Compound  Case  Functional  Remark  Quadrupole coupling C_Q of ¹¹⁵In [MHz]  Field-gradient asymmetry η
amorphous InGaZnO4 with a low mass density of 5.53 g cm⁻³  In atom (with a share of the trapped electrons; neighbours O at 2.08, 2.27 and 2.52 Å; nearest metal Ga at 2.68 Å; 3.38 Å from the defect) at an O vacancy holding one H (charge -1; as H on metal; the missing O was bonded to 2 In, 1 Ga and 1 Zn; nearest metals Zn at 1.9 Å, Ga at 2.0 Å, In at 2.6 Å, In at 2.8 Å and Ga at 3.2 Å)  HSE06 on r2SCAN geometries  such values missed their lab check, which had only other elements; a learned potential made the glass; metals trap two of the electrons, and in HSE06 such forms are almost never as stable as charge +1  -560  0.30